Relaxed structures from a DFT study of H on As's site in InAl3As4 (P-43m)

They can include metastable forms and reference structures, such as a clean host or a free molecule. Learned potentials proposed many of the starting structures, and made any amorphous part.

A periodic cell (Al18As23HIn6, charge -1, atomic moments summing to 0.4 μB), relaxed in r2SCAN:
48
Lattice="-5.7807 -5.7807 5.7807 -5.7807 5.7807 5.7807 -5.7807 0 -11.5614" pbc="T T T"
As -7.2 -1.335 -10.097
As -10.08 -1.571 -7.239
As -7.399 1.501 -7.242
In -5.846 -0.043 -5.811
Al -8.743 2.948 -5.767
Al -8.805 -3.2 -5.724
In -11.339 -5.022 -5.309
As -7.37 -1.616 -4.323
As -10.084 1.506 -4.265
Al -11.717 -3.126 -3.085
Al -5.781 -2.878 -2.904
Al -8.706 -0.063 -2.931
Al -2.867 0.007 -2.853
Al -5.769 2.845 -2.898
Al -11.571 2.967 -2.928
Al -14.484 0.01 -2.826
As -10.107 -1.685 -1.671
As -10.01 4.382 -1.598
As -7.216 -4.258 -1.455
As -4.285 -1.484 -1.491
As -13.018 1.512 -1.535
As -7.318 1.473 -1.528
As -15.941 -1.266 -1.278
In -11.524 -0.082 -0.113
Al -8.709 -2.915 -0.03
In -5.792 0.039 0.037
Al -8.67 2.937 -0.045
As -10.075 1.509 1.435
As -10.071 -4.331 1.493
As -12.988 -1.558 1.472
As -7.337 -1.491 1.484
As -7.277 4.29 1.519
H -14.603 1.152 1.58
As -4.31 1.56 1.577
Al -14.245 0.058 2.816
Al -5.846 -2.875 2.91
Al -8.688 0.042 2.877
Al -2.935 -0.043 2.922
Al -5.774 3.003 3.019
As -7.294 -4.267 4.327
As -10.089 -1.484 4.255
As -7.299 1.527 4.304
Al -8.722 -2.873 5.762
In -11.509 0.022 5.836
In -5.803 -0.025 5.793
Al -8.622 2.974 5.823
As -7.374 -1.488 7.289
As -10.034 1.568 7.326

A periodic cell (Al18As23HIn6, charge -1, atomic moments summing to 0.4 μB), relaxed in r2SCAN with forces of up to 0.32 eV/Å left:
48
Lattice="-5.7807 -5.7807 5.7807 -5.7807 5.7807 5.7807 -5.7807 0 -11.5614" pbc="T T T"
As -7.161 -1.348 -10.084
As -7.392 1.465 -7.222
Al -8.856 -3.068 -5.863
In -5.858 -0.084 -5.768
Al -8.743 2.906 -5.745
In -11.238 -4.974 -5.231
As -7.409 -1.659 -4.305
As -4.279 1.394 -4.261
As -10.089 1.469 -4.24
Al -11.75 -3.104 -3.062
Al -8.723 -0.101 -2.899
Al -5.756 2.777 -2.871
Al -11.587 2.911 -2.898
Al -14.518 -0.022 -2.809
Al -2.856 -0.042 -2.822
As -10.141 -1.703 -1.638
As -7.265 -4.332 -1.458
As -4.303 -1.534 -1.48
As -7.319 1.42 -1.498
As -13.053 1.473 -1.516
As -10.049 4.242 -1.478
As -15.944 -1.301 -1.246
In -11.562 -0.11 -0.061
Al -8.735 -2.965 -0.025
Al -8.667 2.847 0.024
In -5.79 -0.011 0.061
As -12.979 -1.642 1.513
As -7.362 -1.538 1.484
As -10.088 1.446 1.487
As -7.272 4.244 1.544
As -4.308 1.537 1.579
H -15.004 0.707 1.826
Al -5.881 -2.92 2.903
Al -14.297 -0.158 2.937
Al -8.695 -0.016 2.908
Al -2.913 -0.045 2.9
Al -11.596 2.84 2.895
Al -5.765 2.971 3.044
As -10.095 -1.531 4.277
As -4.358 -1.519 4.251
As -7.311 1.501 4.316
As -7.269 -4.323 4.363
Al -8.716 -2.913 5.766
In -11.524 -0.011 5.845
In -5.827 -0.032 5.819
Al -8.616 2.956 5.841
As -7.404 -1.498 7.299
As -10.046 1.542 7.331

A periodic cell (Al18As23HIn6, charge +2), relaxed in HSE06:
48
Lattice="-5.7807 -5.7807 5.7807 -5.7807 5.7807 5.7807 -5.7807 0 -11.5614" pbc="T T T"
As -7.306 -1.499 -9.977
As -7.325 1.483 -7.26
Al -8.333 -2.566 -6.14
In -5.768 0.038 -5.754
Al -8.693 2.882 -5.769
As -10.038 1.481 -4.28
As -7.271 -1.532 -4.249
H -11.026 -4.158 -4.141
Al -11.68 -3.017 -3.002
Al -8.694 -0.026 -2.885
Al -2.873 -0.035 -2.857
Al -5.753 2.835 -2.873
Al -11.513 2.87 -2.925
As -10.08 -1.65 -1.634
As -7.27 -4.255 -1.507
As -4.286 -1.516 -1.492
As -12.997 1.451 -1.545
As -7.289 1.47 -1.509
As -15.844 -1.395 -1.382
As -10.082 4.235 -1.449
In -11.468 -0.066 -0.056
Al -8.701 -2.906 -0.006
In -5.782 -0.003 0.024
Al -8.629 2.85 0.034
In -0.128 0.071 0.084
As -10.017 -4.3 1.532
As -12.991 -1.562 1.451
As -7.3 -1.525 1.491
As -10.022 1.446 1.486
As -4.309 1.537 1.539
As -7.27 4.277 1.522
Al -5.808 -2.919 2.86
Al -8.653 -0.027 2.906
Al -2.945 0.026 2.909
Al -11.498 2.84 2.862
Al -5.782 2.94 2.959
Al -14.09 -0.363 3.219
As -7.317 -4.226 4.3
As -10.077 -1.508 4.27
As -4.361 -1.488 4.268
As -7.285 1.507 4.284
Al -8.73 -2.865 5.798
In -11.534 -0.009 5.808
In -5.826 0.016 5.827
Al -8.656 2.901 5.774
As -7.339 -1.503 7.294
As -10.045 1.526 7.285
Al -8.706 0.01 8.672

A periodic cell (Al18As23HIn6, charge +1, net moment 1 μB), relaxed in HSE06 with forces of up to 0.10 eV/Å left:
48
Lattice="-5.7807 -5.7807 5.7807 -5.7807 5.7807 5.7807 -5.7807 0 -11.5614" pbc="T T T"
As -7.248 -1.432 -10.038
As -7.377 1.463 -7.213
Al -8.671 -2.949 -5.905
Al -8.746 2.915 -5.767
In -5.811 -0.003 -5.724
In -11.471 -5.459 -5.517
H -9.667 -4.077 -5.151
As -7.342 -1.585 -4.306
As -10.057 1.484 -4.276
Al -11.795 -2.928 -2.875
Al -8.686 -0.045 -2.916
Al -5.771 2.844 -2.878
Al -11.549 2.89 -2.942
Al -2.856 -0.023 -2.838
As -10.088 -1.628 -1.608
As -13.013 1.499 -1.574
As -7.282 -4.252 -1.506
As -4.291 -1.506 -1.492
As -7.309 1.472 -1.511
As -10.101 4.246 -1.457
As -15.896 -1.348 -1.361
In -11.524 -0.022 -0.08
Al -8.72 -2.915 0.005
In -5.781 0.017 0.03
Al -8.652 2.86 0.031
As -10.037 -4.314 1.538
As -13.011 -1.546 1.451
As -7.321 -1.511 1.48
As -10.059 1.465 1.491
As -7.273 4.284 1.517
As -4.303 1.55 1.553
Al -5.819 -2.878 2.879
Al -8.671 -0.009 2.9
Al -2.936 -0.007 2.896
Al -11.545 2.886 2.853
Al -5.782 2.963 2.977
Al -14.145 -0.32 3.185
As -7.266 -4.252 4.32
As -10.084 -1.506 4.269
As -4.312 -1.51 4.261
As -7.294 1.515 4.287
Al -8.718 -2.893 5.772
In -11.527 0.01 5.813
In -5.792 -0.001 5.78
Al -8.643 2.931 5.787
As -7.354 -1.485 7.257
As -10.045 1.548 7.302
Al -8.702 0.01 8.696

A periodic cell (Al18As23HIn6), relaxed in HSE06:
48
Lattice="-5.7807 -5.7807 5.7807 -5.7807 5.7807 5.7807 -5.7807 0 -11.5614" pbc="T T T"
Al -8.769 -0.103 -8.551
As -7.416 1.504 -7.265
As -10.088 -1.677 -7.088
In -5.774 0.035 -5.861
Al -8.771 2.962 -5.799
Al -8.485 -3.061 -5.681
In -11.616 -0.042 -5.717
In -11.585 -5.244 -5.216
As -7.229 -1.497 -4.288
As -10.08 1.514 -4.28
Al -11.741 -3.157 -3.138
Al -8.707 -0.038 -2.931
Al -2.89 0.013 -2.851
Al -5.789 2.873 -2.903
Al -11.553 2.963 -2.934
As -10.1 -1.711 -1.726
As -9.993 4.433 -1.672
As -12.985 1.485 -1.558
As -7.247 -4.231 -1.529
As -4.281 -1.476 -1.465
As -7.321 1.487 -1.531
As -16.018 -1.236 -1.227
In -11.477 -0.109 -0.145
Al -8.671 2.964 -0.071
Al -8.7 -2.894 -0.043
In -5.804 0.045 0.057
H -14.545 1.383 1.346
As -13.009 -1.535 1.421
As -10.06 1.503 1.407
As -10.056 -4.286 1.491
As -7.315 -1.516 1.512
As -1.543 -1.44 1.53
As -7.303 4.291 1.525
As -4.321 1.531 1.635
Al -14.258 0.129 2.691
Al -8.686 0.031 2.872
Al -11.5 2.91 2.876
Al -5.849 -2.92 2.965
Al -5.795 3.008 3.034
As -10.101 -1.486 4.262
As -7.301 1.51 4.315
As -7.327 -4.293 4.369
Al -8.758 -2.881 5.798
In -11.57 0.013 5.803
Al -8.679 2.915 5.822
As -7.42 -1.493 7.332
As -10.09 1.535 7.331
Al -8.769 0.004 8.768

A periodic cell (Al18As23HIn6, charge -1, net moment 1 μB), relaxed in HSE06:
48
Lattice="-5.7807 -5.7807 5.7807 -5.7807 5.7807 5.7807 -5.7807 0 -11.5614" pbc="T T T"
As -7.123 -1.276 -10.142
As -7.376 1.513 -7.266
Al -8.868 -3.005 -5.921
In -5.86 -0.039 -5.794
Al -8.741 2.959 -5.795
In -11.199 -4.902 -5.295
As -7.421 -1.618 -4.346
As -10.084 1.526 -4.282
Al -11.744 -3.044 -3.108
Al -5.825 -2.898 -2.919
Al -8.727 -0.048 -2.937
Al -2.859 0.006 -2.859
Al -5.764 2.831 -2.907
Al -11.591 2.959 -2.938
As -10.149 -1.644 -1.671
As -13.06 1.521 -1.554
As -7.278 -4.293 -1.491
As -4.303 -1.49 -1.512
As -7.321 1.467 -1.53
As -10.063 4.24 -1.463
As -15.956 -1.242 -1.273
Al -8.74 -2.912 -0.059
In -11.571 -0.059 -0.09
In -5.785 0.038 0.024
Al -8.667 2.868 0.022
As -7.36 -1.486 1.448
As -10.065 -4.335 1.485
As -12.997 -1.583 1.483
As -10.097 1.476 1.472
As -4.303 1.588 1.539
As -7.266 4.288 1.515
H -15.201 0.684 1.919
Al -2.893 0.008 2.843
Al -5.883 -2.872 2.867
Al -8.696 0.024 2.886
Al -14.335 -0.152 2.955
Al -5.752 3.023 3.012
As -4.352 -1.455 4.199
As -7.26 -4.287 4.327
As -10.1 -1.487 4.254
As -7.307 1.556 4.277
Al -8.705 -2.872 5.727
In -11.522 0.044 5.818
In -5.819 0.025 5.779
Al -8.6 3.016 5.813
As -7.399 -1.443 7.256
As -10.039 1.598 7.299
Al -8.745 0.022 8.718

A periodic cell (Al18As23HIn6, charge -2), relaxed in HSE06 with forces of up to 0.33 eV/Å left:
48
Lattice="-5.7807 -5.7807 5.7807 -5.7807 5.7807 5.7807 -5.7807 0 -11.5614" pbc="T T T"
As -7.082 -1.257 -10.201
As -7.414 1.499 -7.226
Al -8.882 -3.082 -5.991
In -5.867 -0.046 -5.779
Al -8.782 2.958 -5.812
In -11.019 -4.632 -5.228
As -7.437 -1.645 -4.372
As -10.084 1.516 -4.285
Al -11.801 -3.098 -3.089
Al -11.605 2.963 -2.983
Al -5.834 -2.884 -2.925
Al -8.736 -0.075 -2.948
Al -5.78 2.842 -2.918
Al -2.833 0.02 -2.833
As -10.173 -1.655 -1.67
As -13.021 1.512 -1.61
As -7.284 -4.29 -1.49
As -4.287 -1.504 -1.513
As -7.329 1.46 -1.54
As -10.077 4.22 -1.458
As -15.995 -1.247 -1.269
Al -8.751 -2.9 -0.06
In -11.576 -0.055 -0.1
In -5.774 0.035 0.013
Al -8.674 2.861 0.025
As -7.362 -1.482 1.447
As -10.058 -4.333 1.497
As -13.03 -1.571 1.475
As -10.105 1.474 1.48
As -4.285 1.583 1.517
As -7.268 4.273 1.526
H -15.272 0.683 2.02
Al -2.86 -0.003 2.802
Al -5.88 -2.861 2.883
Al -8.697 0.029 2.889
Al -14.361 -0.156 2.977
Al -5.722 3.006 3.011
As -10.103 -1.49 4.25
As -4.32 -1.431 4.16
As -7.306 1.555 4.275
As -7.212 -4.297 4.366
Al -8.683 -2.87 5.72
In -11.526 0.038 5.828
In -5.811 0.001 5.768
Al -8.583 3.011 5.846
As -7.414 -1.432 7.268
As -10.05 1.594 7.312
Al -8.765 0.004 8.729

A periodic cell (Al18As23HIn6, charge -4), relaxed in HSE06 with forces of up to 0.10 eV/Å left:
48
Lattice="-5.7807 -5.7807 5.7807 -5.7807 5.7807 5.7807 -5.7807 0 -11.5614" pbc="T T T"
Al -8.655 -0.097 -8.649
As -7.292 1.502 -7.347
As -9.971 -1.649 -7.235
In -5.867 -0.095 -5.853
In -11.551 -0.154 -5.782
Al -8.678 2.868 -5.817
In -11.227 -5.305 -5.477
Al -8.948 -3.414 -5.379
H -10.217 -2.686 -4.429
As -12.959 4.341 -4.355
As -7.337 -1.609 -4.307
As -10.076 1.457 -4.294
As -13.011 -1.654 -4.213
Al -11.154 -3.418 -3.154
Al -5.862 2.913 -2.98
Al -5.809 -2.886 -2.874
Al -14.411 -0.103 -2.876
Al -8.692 -0.085 -2.904
Al -2.9 0.021 -2.913
Al -11.594 2.868 -2.889
As -10.1 -1.602 -1.551
As -10.022 4.34 -1.633
As -7.292 -4.293 -1.498
As -4.252 -1.519 -1.501
As -13.119 1.498 -1.498
As -7.316 1.494 -1.534
In -11.633 -0.094 -0.066
Al -8.747 2.909 -0.065
Al -8.677 -2.885 -0.022
In -5.785 0.007 -0.008
As -10.113 -4.312 1.448
As -7.293 -1.509 1.512
As -13.219 -1.431 1.542
As -10.11 1.478 1.47
As -4.255 1.489 1.507
As -7.307 4.235 1.49
Al -14.778 0.545 2.594
Al -5.776 -2.894 2.931
Al -8.692 0.017 2.882
Al -5.755 2.895 2.923
As -10.092 -1.533 4.241
As -7.277 -4.33 4.274
As -7.269 1.473 4.295
As -4.359 4.326 4.359
Al -8.635 -2.892 5.756
In -11.563 0.001 5.78
Al -8.619 2.901 5.828
As -10.033 1.478 7.31

A periodic cell (Al18As23HIn6, charge -3, net moment 1 μB), relaxed in HSE06 with forces of up to 0.11 eV/Å left:
48
Lattice="-5.7807 -5.7807 5.7807 -5.7807 5.7807 5.7807 -5.7807 0 -11.5614" pbc="T T T"
Al -8.68 -0.114 -8.635
As -7.303 1.495 -7.355
As -9.988 -1.665 -7.205
As -10.174 4.378 -7.133
In -5.814 -0.072 -5.885
Al -8.695 2.87 -5.83
Al -8.856 -3.314 -5.374
In -11.312 -5.33 -5.283
H -10.177 -2.74 -4.378
As -7.287 -1.571 -4.319
As -10.072 1.463 -4.287
As -13.015 4.29 -4.323
Al -11.416 -3.2 -3.227
Al -5.816 2.871 -2.952
Al -5.787 -2.889 -2.89
Al -8.685 -0.087 -2.919
Al -2.873 0.012 -2.884
Al -11.59 2.873 -2.88
Al -14.465 -0.061 -2.821
As -9.99 4.358 -1.679
As -7.307 -4.306 -1.557
As -10.102 -1.637 -1.597
As -4.256 -1.519 -1.498
As -13.108 1.506 -1.468
As -7.316 1.48 -1.535
In -11.591 -0.102 -0.088
Al -8.726 2.923 -0.078
Al -8.678 -2.913 -0.046
In -5.787 0.004 0.006
As -10.092 1.481 1.447
As -10.078 -4.327 1.456
As -13.126 -1.512 1.498
As -7.298 -1.532 1.499
As -4.269 1.489 1.537
As -7.301 4.244 1.494
Al -14.6 0.38 2.451
Al -5.793 -2.91 2.946
Al -8.687 0.006 2.863
Al -5.759 2.923 2.949
As -10.084 -1.528 4.246
As -7.248 -4.349 4.332
As -7.28 1.475 4.283
Al -8.663 -2.912 5.755
In -5.768 -0.115 5.765
In -11.583 0.001 5.761
Al -8.648 2.876 5.818
As -7.313 -1.558 7.311
As -10.063 1.474 7.312

A periodic cell (Al18As23HIn6, charge +2), relaxed in DD-RSH-CAM:
48
Lattice="-5.7807 -5.7807 5.7807 -5.7807 5.7807 5.7807 -5.7807 0 -11.5614" pbc="T T T"
As -7.302 -1.494 -9.979
As -7.324 1.484 -7.263
Al -8.342 -2.575 -6.135
In -5.771 0.037 -5.753
Al -8.693 2.883 -5.772
In -11.607 0.015 -5.733
As -10.037 1.483 -4.28
As -7.278 -1.538 -4.246
H -11.024 -4.158 -4.142
Al -11.675 -3.024 -3.008
Al -8.695 -0.026 -2.885
Al -2.87 -0.036 -2.855
Al -5.754 2.835 -2.874
Al -11.514 2.87 -2.926
As -10.079 -1.655 -1.64
As -7.277 -4.252 -1.514
As -4.285 -1.517 -1.493
As -12.998 1.45 -1.545
As -7.29 1.47 -1.509
As -15.846 -1.392 -1.379
As -10.084 4.235 -1.45
In -11.467 -0.068 -0.059
Al -8.702 -2.905 -0.006
In -5.782 -0.003 0.025
Al -8.63 2.85 0.033
In -0.108 0.088 0.102
As -12.992 -1.562 1.449
As -10.015 -4.301 1.534
As -7.301 -1.527 1.491
As -10.022 1.445 1.486
As -4.308 1.539 1.541
As -7.27 4.277 1.522
Al -5.808 -2.92 2.861
Al -8.653 -0.027 2.907
Al -2.945 0.025 2.909
Al -11.498 2.839 2.861
Al -5.78 2.942 2.961
Al -14.099 -0.359 3.211
As -7.314 -4.229 4.305
As -10.077 -1.509 4.269
As -4.363 -1.489 4.268
As -7.284 1.508 4.284
Al -8.729 -2.865 5.798
In -11.537 -0.005 5.805
Al -8.653 2.903 5.775
As -7.339 -1.505 7.297
As -10.043 1.528 7.286
Al -8.707 0.008 8.673

A periodic cell (Al18As23HIn6, charge +1, net moment 1 μB), relaxed in DD-RSH-CAM:
48
Lattice="-5.7807 -5.7807 5.7807 -5.7807 5.7807 5.7807 -5.7807 0 -11.5614" pbc="T T T"
As -7.243 -1.426 -10.044
As -7.378 1.464 -7.216
Al -8.679 -2.957 -5.898
Al -8.747 2.916 -5.769
In -5.813 -0.003 -5.724
In -11.452 -5.445 -5.501
H -9.671 -4.082 -5.15
As -7.347 -1.589 -4.306
As -10.057 1.486 -4.276
Al -11.789 -2.936 -2.882
Al -8.687 -0.045 -2.916
Al -5.772 2.844 -2.879
Al -11.551 2.891 -2.943
Al -2.853 -0.023 -2.836
As -10.087 -1.633 -1.614
As -13.017 1.501 -1.573
As -7.288 -4.249 -1.512
As -4.29 -1.508 -1.493
As -7.31 1.472 -1.512
As -10.103 4.246 -1.459
As -15.899 -1.344 -1.357
In -11.523 -0.023 -0.083
Al -8.721 -2.914 0.005
In -5.78 0.018 0.03
Al -8.653 2.861 0.03
As -13.012 -1.546 1.449
As -10.035 -4.315 1.539
As -7.322 -1.511 1.481
As -10.058 1.464 1.491
As -7.273 4.283 1.517
As -4.301 1.552 1.555
Al -5.82 -2.879 2.881
Al -8.671 -0.009 2.901
Al -2.935 -0.009 2.895
Al -11.546 2.886 2.852
Al -5.781 2.965 2.978
Al -14.155 -0.315 3.175
As -7.259 -4.257 4.326
As -10.084 -1.508 4.269
As -4.31 -1.513 4.262
As -7.294 1.516 4.288
Al -8.717 -2.894 5.771
In -11.529 0.013 5.811
In -5.792 -0.002 5.782
Al -8.64 2.933 5.788
As -7.355 -1.488 7.26
As -10.043 1.55 7.303
Al -8.704 0.009 8.697

A periodic cell (Al18As23HIn6), relaxed in DD-RSH-CAM:
48
Lattice="-5.7807 -5.7807 5.7807 -5.7807 5.7807 5.7807 -5.7807 0 -11.5614" pbc="T T T"
Al -8.769 -0.106 -8.55
As -7.418 1.506 -7.266
As -10.086 -1.683 -7.085
In -5.776 0.034 -5.863
Al -8.772 2.963 -5.8
Al -8.49 -3.068 -5.673
In -11.616 -0.043 -5.716
In -11.565 -5.241 -5.212
As -7.233 -1.499 -4.287
As -10.08 1.516 -4.28
Al -11.737 -3.155 -3.136
Al -8.709 -0.038 -2.931
Al -5.791 2.873 -2.905
Al -11.554 2.964 -2.933
Al -2.889 0.012 -2.85
As -10.098 -1.714 -1.729
As -9.991 4.435 -1.677
As -12.987 1.487 -1.556
As -7.251 -4.23 -1.531
As -4.28 -1.477 -1.465
As -7.323 1.487 -1.531
As -16.02 -1.236 -1.227
In -11.475 -0.111 -0.147
Al -8.673 2.965 -0.072
Al -8.701 -2.893 -0.042
In -5.804 0.046 0.057
H -14.549 1.376 1.339
As -13.013 -1.532 1.422
As -10.061 1.504 1.406
As -10.056 -4.287 1.492
As -7.316 -1.517 1.513
As -1.538 -1.435 1.526
As -7.304 4.29 1.526
As -4.319 1.532 1.637
Al -14.265 0.137 2.683
Al -8.686 0.032 2.872
Al -11.501 2.91 2.875
Al -5.849 -2.921 2.968
Al -5.795 3.009 3.034
As -10.1 -1.487 4.26
As -7.301 1.51 4.315
As -7.322 -4.298 4.374
Al -8.757 -2.882 5.798
In -11.571 0.013 5.801
Al -8.677 2.916 5.822
As -7.421 -1.494 7.336
As -10.09 1.537 7.331
Al -8.77 0.005 8.769

A periodic cell (Al18As23HIn6, charge -1, net moment 1 μB), relaxed in DD-RSH-CAM:
48
Lattice="-5.7807 -5.7807 5.7807 -5.7807 5.7807 5.7807 -5.7807 0 -11.5614" pbc="T T T"
As -7.121 -1.274 -10.143
As -7.377 1.517 -7.268
Al -8.87 -3.005 -5.916
In -5.862 -0.038 -5.793
Al -8.742 2.959 -5.795
In -11.19 -4.911 -5.291
As -7.424 -1.619 -4.344
As -10.082 1.528 -4.28
Al -11.739 -3.044 -3.109
Al -5.825 -2.897 -2.92
Al -8.727 -0.048 -2.936
Al -2.858 0.006 -2.857
Al -5.765 2.832 -2.907
Al -11.592 2.959 -2.938
As -10.147 -1.646 -1.673
As -13.064 1.526 -1.554
As -7.282 -4.291 -1.495
As -4.301 -1.492 -1.514
As -7.323 1.468 -1.531
As -10.063 4.24 -1.466
As -15.957 -1.241 -1.272
Al -8.741 -2.911 -0.06
In -11.571 -0.058 -0.093
In -5.784 0.038 0.026
Al -8.667 2.869 0.02
As -10.063 -4.334 1.488
As -13 -1.583 1.483
As -7.363 -1.489 1.451
As -10.096 1.479 1.472
As -4.301 1.592 1.543
As -7.267 4.287 1.517
H -15.207 0.68 1.912
Al -2.892 0.008 2.843
Al -5.883 -2.873 2.869
Al -8.697 0.025 2.886
Al -14.339 -0.15 2.951
Al -5.753 3.024 3.014
As -4.35 -1.457 4.197
As -7.256 -4.293 4.332
As -10.097 -1.49 4.251
As -7.309 1.557 4.276
Al -8.703 -2.873 5.727
In -11.522 0.044 5.816
In -5.819 0.023 5.78
Al -8.598 3.017 5.812
As -7.401 -1.444 7.26
As -10.037 1.602 7.3
Al -8.746 0.023 8.718

A periodic cell (Al18As23HIn6, charge -2), relaxed in DD-RSH-CAM:
48
Lattice="-5.7807 -5.7807 5.7807 -5.7807 5.7807 5.7807 -5.7807 0 -11.5614" pbc="T T T"
As -7.081 -1.254 -10.202
As -7.413 1.504 -7.227
Al -8.879 -3.079 -5.984
In -5.867 -0.043 -5.778
Al -8.782 2.958 -5.81
In -11.024 -4.652 -5.233
As -7.435 -1.642 -4.369
As -10.083 1.516 -4.284
Al -11.795 -3.095 -3.087
Al -11.604 2.962 -2.983
Al -5.834 -2.884 -2.925
Al -8.736 -0.075 -2.946
Al -5.781 2.841 -2.915
Al -2.834 0.018 -2.833
As -10.171 -1.655 -1.669
As -13.026 1.517 -1.611
As -7.282 -4.288 -1.488
As -4.288 -1.505 -1.512
As -7.329 1.457 -1.538
As -10.078 4.22 -1.457
As -15.996 -1.246 -1.27
Al -8.75 -2.9 -0.059
In -11.577 -0.052 -0.103
In -5.773 0.035 0.016
Al -8.673 2.861 0.024
As -7.364 -1.481 1.448
As -10.057 -4.331 1.499
As -13.028 -1.571 1.473
As -10.105 1.476 1.478
As -4.284 1.585 1.521
As -7.268 4.274 1.525
H -15.29 0.684 2.007
Al -2.86 -0.001 2.805
Al -5.881 -2.861 2.88
Al -8.698 0.03 2.888
Al -14.354 -0.162 2.983
Al -5.725 3.006 3.011
As -10.101 -1.491 4.246
As -4.318 -1.436 4.16
As -7.306 1.551 4.276
As -7.213 -4.298 4.367
Al -8.685 -2.87 5.72
In -11.525 0.038 5.825
In -5.809 -0.001 5.77
Al -8.581 3.011 5.843
As -7.414 -1.435 7.269
As -10.049 1.597 7.308
Al -8.766 0.007 8.726

A periodic cell (Al18As23HIn6, charge -4), relaxed in DD-RSH-CAM:
48
Lattice="-5.7807 -5.7807 5.7807 -5.7807 5.7807 5.7807 -5.7807 0 -11.5614" pbc="T T T"
Al -8.652 -0.096 -8.65
As -7.29 1.507 -7.351
As -9.966 -1.65 -7.237
In -5.869 -0.095 -5.855
In -11.549 -0.156 -5.782
Al -8.678 2.868 -5.818
In -11.225 -5.303 -5.475
Al -8.952 -3.409 -5.379
H -10.212 -2.695 -4.424
As -12.954 4.344 -4.358
As -7.341 -1.611 -4.307
As -10.075 1.46 -4.294
As -13.013 -1.654 -4.209
Al -11.155 -3.414 -3.159
Al -5.863 2.914 -2.981
Al -5.809 -2.886 -2.874
Al -14.412 -0.102 -2.873
Al -8.693 -0.085 -2.905
Al -2.9 0.02 -2.914
Al -11.595 2.868 -2.889
As -10.1 -1.605 -1.554
As -10.019 4.34 -1.636
As -7.295 -4.294 -1.499
As -4.25 -1.521 -1.502
As -13.123 1.503 -1.495
As -7.318 1.494 -1.535
In -11.634 -0.094 -0.067
Al -8.747 2.909 -0.065
Al -8.677 -2.884 -0.021
In -5.786 0.007 -0.008
As -10.114 -4.312 1.447
As -7.293 -1.51 1.514
As -13.223 -1.429 1.544
As -10.111 1.478 1.47
As -4.254 1.491 1.508
As -7.308 4.234 1.49
Al -14.778 0.543 2.594
Al -5.775 -2.895 2.933
Al -8.692 0.017 2.882
Al -5.755 2.896 2.924
As -10.09 -1.536 4.24
As -7.275 -4.335 4.276
As -7.269 1.473 4.297
As -4.362 4.329 4.363
Al -8.633 -2.893 5.756
In -11.563 0 5.779
Al -8.617 2.902 5.829
As -10.031 1.479 7.311

A periodic cell (Al18As23HIn6, charge -3, net moment 1 μB), relaxed in DD-RSH-CAM:
48
Lattice="-5.7807 -5.7807 5.7807 -5.7807 5.7807 5.7807 -5.7807 0 -11.5614" pbc="T T T"
Al -8.676 -0.113 -8.636
As -7.303 1.501 -7.358
As -9.985 -1.666 -7.207
As -10.177 4.38 -7.13
In -5.815 -0.072 -5.887
Al -8.696 2.87 -5.83
Al -8.861 -3.311 -5.376
In -11.305 -5.328 -5.281
H -10.175 -2.751 -4.375
As -7.29 -1.572 -4.32
As -10.073 1.465 -4.286
As -13.01 4.294 -4.326
Al -11.415 -3.198 -3.23
Al -5.817 2.871 -2.953
Al -5.787 -2.888 -2.89
Al -8.686 -0.087 -2.92
Al -2.872 0.011 -2.882
Al -11.591 2.873 -2.88
Al -14.466 -0.059 -2.818
As -9.988 4.357 -1.681
As -7.312 -4.306 -1.561
As -10.101 -1.64 -1.6
As -4.254 -1.521 -1.499
As -13.111 1.511 -1.466
As -7.318 1.48 -1.535
In -11.591 -0.102 -0.09
Al -8.727 2.923 -0.078
Al -8.679 -2.913 -0.045
In -5.786 0.004 0.006
As -10.093 1.48 1.447
As -10.078 -4.328 1.457
As -13.129 -1.512 1.499
As -7.298 -1.533 1.501
As -4.268 1.491 1.538
As -7.302 4.243 1.494
Al -14.604 0.377 2.452
Al -5.793 -2.912 2.947
Al -8.687 0.007 2.863
Al -5.759 2.924 2.95
As -10.082 -1.531 4.245
As -7.244 -4.354 4.336
As -7.28 1.476 4.284
Al -8.661 -2.913 5.755
In -5.766 -0.116 5.765
In -11.584 0 5.758
Al -8.646 2.877 5.819
As -7.315 -1.557 7.315
As -10.063 1.475 7.312

A periodic cell (Al18As23HIn6, charge +1, atomic moments summing to 0.4 μB), relaxed in r2SCAN:
48
Lattice="-5.7807 -5.7807 5.7807 -5.7807 5.7807 5.7807 -5.7807 0 -11.5614" pbc="T T T"
As -7.265 -1.448 -10.029
As -7.336 1.471 -7.254
Al -8.39 -2.596 -6.106
In -5.734 0.01 -5.784
Al -8.697 2.925 -5.788
In -11.46 -5.496 -5.457
As -7.293 -1.516 -4.263
As -10.058 1.524 -4.281
Al -11.789 -2.871 -2.922
Al -8.708 0.004 -2.902
Al -2.854 -0.016 -2.858
Al -5.765 2.849 -2.882
Al -11.548 2.908 -2.901
As -7.333 -4.298 -1.575
As -10.087 -1.607 -1.619
As -4.285 -1.499 -1.505
As -13.027 1.458 -1.531
As -7.303 1.484 -1.508
As -10.04 4.257 -1.5
As -15.903 -1.358 -1.359
Al -8.684 -2.921 -0.04
In -11.522 -0.071 -0.016
In -5.788 0.009 0.02
Al -8.649 2.89 0.011
As -10.018 -4.292 1.523
As -13.011 -1.58 1.481
As -7.318 -1.515 1.479
As -10.051 1.485 1.477
As -4.306 1.56 1.527
As -7.268 4.29 1.515
H -15.425 0.624 1.725
Al -14.424 -0.109 2.827
Al -5.838 -2.918 2.859
Al -8.681 -0.009 2.882
Al -2.935 0.023 2.873
Al -11.545 2.851 2.886
Al -5.784 2.963 2.966
As -7.26 -4.276 4.335
As -10.081 -1.497 4.261
As -4.368 -1.477 4.25
As -7.308 1.52 4.271
Al -8.713 -2.875 5.754
In -11.585 0.019 5.753
In -5.823 0.051 5.812
Al -8.653 2.932 5.778
As -7.391 -1.438 7.259
As -10.079 1.542 7.259
Al -8.766 0.035 8.688
